Simulation summary

With r²SCAN+rVV10, we obtain for the Li2TeS3(012) surface [P2_1/c, monoclinic] a surface energy of 0.3 J/m2.
Calculations on the (10-10) surface of AuInO2 [P63/mmc] with r2SCAN yield a surface energy of 0.8 J/m2.